Simulation summary

At the hybrid DFT (HSE06) level, a neutral S monovacancy (VS) in Sn₄S₃Se₄Te in R3m, rhombohedral (24-atom simulation cell) shows a calculated energy of the lowest unoccupied state relative to the highest occupied state of 0.164 eV. According to HISS, Ti-site Zr (ZrTi) in HfTi₂B₄ in Immm, orthorhombic (1 out of 10) has a density of electronic states g(E) within roughly 0.4 eV on either side of the Fermi level of 0.224 states/eV per atom. Experimentally, bulk Ta2O5 (phase not stated) has a band gap of 3.85 eV (crystalline). At the hybrid DFT (HSE06) level, the (001) surface of B-tantalum(V) oxide in C2/c, monoclinic (10.7-Å-thick slab) shows a calculated band-gap energy of 4.41 eV. At the DFT (PBEsol) level, a neutral Ag vacancy in AgGaBr2I2 in P1 (30-atom cell) (remark: doubtful) shows a total spin moment per cell of 0.195 Bohr magnetons and a maximum atom-resolved spin moment of 0.017 Bohr magnetons.